PBEsol run on InGaSbAs (space group Cm) finished: mean distance from the Sb site to its 4 nearest neighbours = 2.684 Å
PBE run on In2GaSb3 (space group Cc) finished: mean distance from the Sb site to its 4 nearest neighbours = 2.814 Å
PBEsol run on In2AlN2Sb (space group Pm) finished: mean distance from the Sb site to its 4 nearest neighbours = 2.975 Å
PBEsol run on SbGaAs2 (space group Cm) finished: mean distance from the Sb site to its 4 nearest neighbours = 2.829 Å